First-principles data

We ran HSE06 + Boltzmann transport with a constant mean free path on Nb₂Be₁₇ (#166) (DFT-r2SCAN optimised crystal structure) (remark: not checked against measurements) and found that its Δρ_⊥/ρ_0 (orbital, averaged over three axes, Bλ = 100 T·nm) is 1.8 %, its Δρ_⊥/ρ_0 (orbital, averaged over three axes, Bλ = 1000 T·nm) is 44 %, its orbital magnetoresistance with field parallel to current (average of three axes, B times mean free path = 100 T nm) is 1.2 % and its orbital magnetoresistance with field parallel to current (average of three axes, B times mean free path = 1000 T nm) is 33 %.
When C15 LaOs₂ (DFT-r2SCAN optimised crystal structure) is calculated with r2SCAN + SOC + Boltzmann transport with a constant mean free path (remark: not checked against measurements), the Δρ_⊥/ρ_0 (orbital, averaged over three axes, Bλ = 100 T·nm) is 1.2 %, the Δρ_⊥/ρ_0 (orbital, averaged over three axes, Bλ = 1000 T·nm) is 28 %, the orbital magnetoresistance with field parallel to current (average of three axes, B times mean free path = 100 T nm) is 0.85 % and the orbital magnetoresistance with field parallel to current (average of three axes, B times mean free path = 1000 T nm) is 34 %.
We ran LAK + Boltzmann transport with a constant mean free path on ScRh3B (Pm-3m) (r2SCAN structure) (remark: not checked against measurements) and found that its Δρ_⊥/ρ_0 (orbital, averaged over three axes, Bλ = 100 T·nm) is 0.92 %, its Δρ_⊥/ρ_0 (orbital, averaged over three axes, Bλ = 1000 T·nm) is 25 %, its orbital magnetoresistance with field parallel to current (average of three axes, B times mean free path = 100 T nm) is 0.78 % and its orbital magnetoresistance with field parallel to current (average of three axes, B times mean free path = 1000 T nm) is 20 %.
We ran r2SCAN + Boltzmann transport with a constant mean free path on LaPd₂Ga (#62) (r2SCAN-optimized geometry, lattice parameters a > b > c) (remark: not checked against measurements) and found that its Δρ_⊥/ρ_0 (orbital, averaged over three axes, Bλ = 100 T·nm) is 3.0 %, its Δρ_⊥/ρ_0 (orbital, averaged over three axes, Bλ = 1000 T·nm) is 74 %, its orbital magnetoresistance with field parallel to current (average of three axes, B times mean free path = 100 T nm) is 1.2 % and its orbital magnetoresistance with field parallel to current (average of three axes, B times mean free path = 1000 T nm) is 25 %.
We ran HSE06 + Boltzmann transport with a constant mean free path on TiIrSi (Pnma) (r2SCAN structure, axes b < a < c) (remark: not checked against measurements) and found that its Δρ_⊥/ρ_0 (orbital, averaged over three axes, Bλ = 100 T·nm) is 0.83 %, its Δρ_⊥/ρ_0 (orbital, averaged over three axes, Bλ = 1000 T·nm) is 33 %, its orbital magnetoresistance with field parallel to current (average of three axes, B times mean free path = 100 T nm) is 0.61 % and its orbital magnetoresistance with field parallel to current (average of three axes, B times mean free path = 1000 T nm) is 20 %.
We ran r2SCAN + SOC + Boltzmann transport with a constant mean free path on NaCu4Sb2 (R-3m) (r2SCAN structure) (remark: not checked against measurements) and found that its Δρ_⊥/ρ_0 (orbital, averaged over three axes, Bλ = 100 T·nm) is 1.6 %, its Δρ_⊥/ρ_0 (orbital, averaged over three axes, Bλ = 1000 T·nm) is 50 %, its orbital magnetoresistance with field parallel to current (average of three axes, B times mean free path = 100 T nm) is 1.2 % and its orbital magnetoresistance with field parallel to current (average of three axes, B times mean free path = 1000 T nm) is 21 %.
We ran r2SCAN + SOC + Boltzmann transport with a constant mean free path on Heusler ScNi₂Sn (DFT-r2SCAN optimised crystal structure) (remark: not checked against measurements) and found that its Δρ_⊥/ρ_0 (orbital, averaged over three axes, Bλ = 100 T·nm) is 1.3 %, its Δρ_⊥/ρ_0 (orbital, averaged over three axes, Bλ = 1000 T·nm) is 34 %, its orbital magnetoresistance with field parallel to current (average of three axes, B times mean free path = 100 T nm) is 0.75 % and its orbital magnetoresistance with field parallel to current (average of three axes, B times mean free path = 1000 T nm) is 15 %.
We ran PBEsol + Boltzmann transport with a constant mean free path on BaPtSn3 (I4mm) (r2SCAN structure) (remark: not checked against measurements) and found that its Δρ_⊥/ρ_0 (orbital, averaged over three axes, Bλ = 100 T·nm) is 2.1 %, its Δρ_⊥/ρ_0 (orbital, averaged over three axes, Bλ = 1000 T·nm) is 53 %, its orbital magnetoresistance with field parallel to current (average of three axes, B times mean free path = 100 T nm) is 1.1 % and its orbital magnetoresistance with field parallel to current (average of three axes, B times mean free path = 1000 T nm) is 18 %.
When ScRu2 (P63/mmc) (r2SCAN structure) is calculated with r2SCAN + SOC + Boltzmann transport with a constant mean free path (remark: not checked against measurements), the Δρ_⊥/ρ_0 (orbital, averaged over three axes, Bλ = 100 T·nm) is 1.5 %, the Δρ_⊥/ρ_0 (orbital, averaged over three axes, Bλ = 1000 T·nm) is 49 %, the orbital magnetoresistance with field parallel to current (average of three axes, B times mean free path = 100 T nm) is 0.61 % and the orbital magnetoresistance with field parallel to current (average of three axes, B times mean free path = 1000 T nm) is 15 %.
When beta-lithium aluminide (DFT-r2SCAN optimised crystal structure) is calculated with LAK + Boltzmann transport with a constant mean free path (remark: not checked against measurements), the Δρ_⊥/ρ_0 (orbital, averaged over three axes, Bλ = 100 T·nm) is 5.0 %, the Δρ_⊥/ρ_0 (orbital, averaged over three axes, Bλ = 1000 T·nm) is 160 %, the orbital magnetoresistance with field parallel to current (average of three axes, B times mean free path = 100 T nm) is 2.3 % and the orbital magnetoresistance with field parallel to current (average of three axes, B times mean free path = 1000 T nm) is 46 %.
When Heusler Ni₂NbGa (DFT-r2SCAN optimised crystal structure) is calculated with PBEsol + Boltzmann transport with a constant mean free path (remark: not checked against measurements; the lattice has imaginary phonons at 295 K in one or more functionals), the Δρ_⊥/ρ_0 (orbital, averaged over three axes, Bλ = 100 T·nm) is 0.61 %, the Δρ_⊥/ρ_0 (orbital, averaged over three axes, Bλ = 1000 T·nm) is 35 %, the orbital magnetoresistance with field parallel to current (average of three axes, B times mean free path = 100 T nm) is 0.23 % and the orbital magnetoresistance with field parallel to current (average of three axes, B times mean free path = 1000 T nm) is 4.7 %.
We ran r2SCAN + Boltzmann transport with a constant mean free path on La₇Ir₃ (#186) (DFT-r2SCAN optimised crystal structure) (remark: not checked against measurements) and found that its Δρ_⊥/ρ_0 (orbital, averaged over three axes, Bλ = 100 T·nm) is 7.0 %, its Δρ_⊥/ρ_0 (orbital, averaged over three axes, Bλ = 1000 T·nm) is 150 %, its orbital magnetoresistance with field parallel to current (average of three axes, B times mean free path = 100 T nm) is 2.6 % and its orbital magnetoresistance with field parallel to current (average of three axes, B times mean free path = 1000 T nm) is 34 %.
When Pd₅CdSe (#123) (DFT-r2SCAN optimised crystal structure) is calculated with r2SCAN + SOC + Boltzmann transport with a constant mean free path (remark: not checked against measurements), the Δρ_⊥/ρ_0 (orbital, averaged over three axes, Bλ = 100 T·nm) is 1.5 %, the Δρ_⊥/ρ_0 (orbital, averaged over three axes, Bλ = 1000 T·nm) is 42 %, the orbital magnetoresistance with field parallel to current (average of three axes, B times mean free path = 100 T nm) is 0.48 % and the orbital magnetoresistance with field parallel to current (average of three axes, B times mean free path = 1000 T nm) is 17 %.
When Y₃Rh₃Ga₈ (#71) (r²SCAN geometry, a < b < c setting) is calculated with r2SCAN + Boltzmann transport with a constant mean free path (remark: not checked against measurements), the Δρ_⊥/ρ_0 (orbital, averaged over three axes, Bλ = 100 T·nm) is 4.2 %, the Δρ_⊥/ρ_0 (orbital, averaged over three axes, Bλ = 1000 T·nm) is 88 %, the orbital magnetoresistance with field parallel to current (average of three axes, B times mean free path = 100 T nm) is 2.1 % and the orbital magnetoresistance with field parallel to current (average of three axes, B times mean free path = 1000 T nm) is 28 %.
We ran LAK + Boltzmann transport with a constant mean free path on hexagonal hafnium diboride (DFT-r2SCAN optimised crystal structure) (remark: not checked against measurements) and found that its Δρ_⊥/ρ_0 (orbital, averaged over three axes, Bλ = 100 T·nm) is 1.7 %, its Δρ_⊥/ρ_0 (orbital, averaged over three axes, Bλ = 1000 T·nm) is 70 %, its orbital magnetoresistance with field parallel to current (average of three axes, B times mean free path = 100 T nm) is 1.4 % and its orbital magnetoresistance with field parallel to current (average of three axes, B times mean free path = 1000 T nm) is 42 %.
When Zr5AgPb3 (P63/mcm) (r2SCAN structure) is calculated with PBEsol + Boltzmann transport with a constant mean free path (remark: not checked against measurements), the Δρ_⊥/ρ_0 (orbital, averaged over three axes, Bλ = 100 T·nm) is 4.5 %, the Δρ_⊥/ρ_0 (orbital, averaged over three axes, Bλ = 1000 T·nm) is 92 %, the orbital magnetoresistance with field parallel to current (average of three axes, B times mean free path = 100 T nm) is 2.4 % and the orbital magnetoresistance with field parallel to current (average of three axes, B times mean free path = 1000 T nm) is 38 %.
When Ca₂Hg (#62) (r2SCAN-relaxed structure, b < a < c) is calculated with LAK + Boltzmann transport with a constant mean free path (remark: not checked against measurements), the Δρ_⊥/ρ_0 (orbital, averaged over three axes, Bλ = 100 T·nm) is 3.5 %, the Δρ_⊥/ρ_0 (orbital, averaged over three axes, Bλ = 1000 T·nm) is 55 %, the orbital magnetoresistance with field parallel to current (average of three axes, B times mean free path = 100 T nm) is 2.3 % and the orbital magnetoresistance with field parallel to current (average of three axes, B times mean free path = 1000 T nm) is 31 %.
When BaAu₂ (#191) (DFT-r2SCAN optimised crystal structure) is calculated with HSE06 + Boltzmann transport with a constant mean free path (remark: not checked against measurements), the Δρ_⊥/ρ_0 (orbital, averaged over three axes, Bλ = 100 T·nm) is 1.2 %, the Δρ_⊥/ρ_0 (orbital, averaged over three axes, Bλ = 1000 T·nm) is 42 %, the orbital magnetoresistance with field parallel to current (average of three axes, B times mean free path = 100 T nm) is 0.79 % and the orbital magnetoresistance with field parallel to current (average of three axes, B times mean free path = 1000 T nm) is 12 %.
When CaPtSi (#62) (r2SCAN-relaxed structure, b < a < c) is calculated with r2SCAN + SOC + Boltzmann transport with a constant mean free path (remark: not checked against measurements), the Δρ_⊥/ρ_0 (orbital, averaged over three axes, Bλ = 100 T·nm) is 2.2 %, the Δρ_⊥/ρ_0 (orbital, averaged over three axes, Bλ = 1000 T·nm) is 49 %, the orbital magnetoresistance with field parallel to current (average of three axes, B times mean free path = 100 T nm) is 0.53 % and the orbital magnetoresistance with field parallel to current (average of three axes, B times mean free path = 1000 T nm) is 14 %.
When BaZn2 (C2/c) (r2SCAN structure, axes c < b < a) is calculated with LAK + Boltzmann transport with a constant mean free path (remark: not checked against measurements; in the main functional it relaxed into a higher symmetry), the Δρ_⊥/ρ_0 (orbital, averaged over three axes, Bλ = 100 T·nm) is 3.7 %, the Δρ_⊥/ρ_0 (orbital, averaged over three axes, Bλ = 1000 T·nm) is 84 %, the orbital magnetoresistance with field parallel to current (average of three axes, B times mean free path = 100 T nm) is 1.9 % and the orbital magnetoresistance with field parallel to current (average of three axes, B times mean free path = 1000 T nm) is 25 %.
When V3CAs (Cmcm) (r2SCAN structure, axes a < c < b) is calculated with r2SCAN + Boltzmann transport with a constant mean free path (remark: not checked against measurements), the Δρ_⊥/ρ_0 (orbital, averaged over three axes, Bλ = 100 T·nm) is 2.2 %, the Δρ_⊥/ρ_0 (orbital, averaged over three axes, Bλ = 1000 T·nm) is 40 %, the orbital magnetoresistance with field parallel to current (average of three axes, B times mean free path = 100 T nm) is 1.0 % and the orbital magnetoresistance with field parallel to current (average of three axes, B times mean free path = 1000 T nm) is 18 %.
We ran HSE06 + Boltzmann transport with a constant mean free path on BaAl₂Si₂ (#63) (r²SCAN geometry, a < c < b setting) (remark: not checked against measurements) and found that its Δρ_⊥/ρ_0 (orbital, averaged over three axes, Bλ = 100 T·nm) is 3.3 %, its Δρ_⊥/ρ_0 (orbital, averaged over three axes, Bλ = 1000 T·nm) is 96 %, its orbital magnetoresistance with field parallel to current (average of three axes, B times mean free path = 100 T nm) is 1.2 % and its orbital magnetoresistance with field parallel to current (average of three axes, B times mean free path = 1000 T nm) is 13 %.
We ran LAK + Boltzmann transport with a constant mean free path on LuIr2 (Fd-3m) (r2SCAN structure) (remark: not checked against measurements) and found that its Δρ_⊥/ρ_0 (orbital, averaged over three axes, Bλ = 100 T·nm) is 4.9 %, its Δρ_⊥/ρ_0 (orbital, averaged over three axes, Bλ = 1000 T·nm) is 89 %, its orbital magnetoresistance with field parallel to current (average of three axes, B times mean free path = 100 T nm) is 1.4 % and its orbital magnetoresistance with field parallel to current (average of three axes, B times mean free path = 1000 T nm) is 20 %.
We ran HSE06 + Boltzmann transport with a constant mean free path on Y₅Pd₂In₄ (#55) (r²SCAN geometry, c < a < b setting) (remark: not checked against measurements) and found that its Δρ_⊥/ρ_0 (orbital, averaged over three axes, Bλ = 100 T·nm) is 3.5 %, its Δρ_⊥/ρ_0 (orbital, averaged over three axes, Bλ = 1000 T·nm) is 72 %, its orbital magnetoresistance with field parallel to current (average of three axes, B times mean free path = 100 T nm) is 1.4 % and its orbital magnetoresistance with field parallel to current (average of three axes, B times mean free path = 1000 T nm) is 19 %.
When HfNiP (Pnma) (r2SCAN structure, axes b < a < c) is calculated with LAK + Boltzmann transport with a constant mean free path (remark: not checked against measurements), the Δρ_⊥/ρ_0 (orbital, averaged over three axes, Bλ = 100 T·nm) is 2.2 %, the Δρ_⊥/ρ_0 (orbital, averaged over three axes, Bλ = 1000 T·nm) is 51 %, the orbital magnetoresistance with field parallel to current (average of three axes, B times mean free path = 100 T nm) is 1.3 % and the orbital magnetoresistance with field parallel to current (average of three axes, B times mean free path = 1000 T nm) is 27 %.
When ZrCo₂Si₂ (#139) (DFT-r2SCAN optimised crystal structure) is calculated with PBEsol + Boltzmann transport with a constant mean free path (remark: not checked against measurements), the Δρ_⊥/ρ_0 (orbital, averaged over three axes, Bλ = 100 T·nm) is 0.88 %, the Δρ_⊥/ρ_0 (orbital, averaged over three axes, Bλ = 1000 T·nm) is 29 %, the orbital magnetoresistance with field parallel to current (average of three axes, B times mean free path = 100 T nm) is 0.35 % and the orbital magnetoresistance with field parallel to current (average of three axes, B times mean free path = 1000 T nm) is 8.7 %.
When hafnium triiodide (#193) (DFT-r2SCAN optimised crystal structure) is calculated with PBEsol + Boltzmann transport with a constant mean free path (remark: not checked against measurements; without dispersion, so weakly bound layers or chains may lie too far apart), the Δρ_⊥/ρ_0 (orbital, averaged over three axes, Bλ = 100 T·nm) is 0.58 %, the Δρ_⊥/ρ_0 (orbital, averaged over three axes, Bλ = 1000 T·nm) is 28 %, the orbital magnetoresistance with field parallel to current (average of three axes, B times mean free path = 100 T nm) is 0.13 % and the orbital magnetoresistance with field parallel to current (average of three axes, B times mean free path = 1000 T nm) is 4.0 %.
When rock-salt LuTe (Fm-3m) (r2SCAN structure) is calculated with r2SCAN + SOC + Boltzmann transport with a constant mean free path (remark: not checked against measurements; without dispersion, so weakly bound layers or chains may lie too far apart; the lattice has imaginary phonons at 295 K in one or more functionals), the Δρ_⊥/ρ_0 (orbital, averaged over three axes, Bλ = 100 T·nm) is 0.54 %, the Δρ_⊥/ρ_0 (orbital, averaged over three axes, Bλ = 1000 T·nm) is 13 %, the orbital magnetoresistance with field parallel to current (average of three axes, B times mean free path = 100 T nm) is 0.093 % and the orbital magnetoresistance with field parallel to current (average of three axes, B times mean free path = 1000 T nm) is 1.2 %.
When Y3Pd2Si3 (Cmcm) (r2SCAN structure, axes a < b < c) is calculated with PBEsol + Boltzmann transport with a constant mean free path (remark: not checked against measurements), the Δρ_⊥/ρ_0 (orbital, averaged over three axes, Bλ = 100 T·nm) is 1.6 %, the Δρ_⊥/ρ_0 (orbital, averaged over three axes, Bλ = 1000 T·nm) is 37 %, the orbital magnetoresistance with field parallel to current (average of three axes, B times mean free path = 100 T nm) is 0.60 % and the orbital magnetoresistance with field parallel to current (average of three axes, B times mean free path = 1000 T nm) is 12 %.
We ran HSE06 + Boltzmann transport with a constant mean free path on ZrGa (I41/amd) (r2SCAN structure) (remark: not checked against measurements) and found that its Δρ_⊥/ρ_0 (orbital, averaged over three axes, Bλ = 100 T·nm) is 0.94 %, its Δρ_⊥/ρ_0 (orbital, averaged over three axes, Bλ = 1000 T·nm) is 40 %, its orbital magnetoresistance with field parallel to current (average of three axes, B times mean free path = 100 T nm) is 0.31 % and its orbital magnetoresistance with field parallel to current (average of three axes, B times mean free path = 1000 T nm) is 10 %.
When SrCa₂In₂Ge (#63) (r²SCAN geometry, a < b < c setting) is calculated with LAK + Boltzmann transport with a constant mean free path (remark: not checked against measurements), the Δρ_⊥/ρ_0 (orbital, averaged over three axes, Bλ = 100 T·nm) is 0.75 %, the Δρ_⊥/ρ_0 (orbital, averaged over three axes, Bλ = 1000 T·nm) is 30 %, the orbital magnetoresistance with field parallel to current (average of three axes, B times mean free path = 100 T nm) is 0.39 % and the orbital magnetoresistance with field parallel to current (average of three axes, B times mean free path = 1000 T nm) is 15 %.
When D022 VNi₃ (#139) (DFT-r2SCAN optimised crystal structure) is calculated with HSE06 + Boltzmann transport with a constant mean free path (remark: not checked against measurements), the Δρ_⊥/ρ_0 (orbital, averaged over three axes, Bλ = 100 T·nm) is 0.16 %, the Δρ_⊥/ρ_0 (orbital, averaged over three axes, Bλ = 1000 T·nm) is 11 %, the orbital magnetoresistance with field parallel to current (average of three axes, B times mean free path = 100 T nm) is 0.15 % and the orbital magnetoresistance with field parallel to current (average of three axes, B times mean free path = 1000 T nm) is 11 %.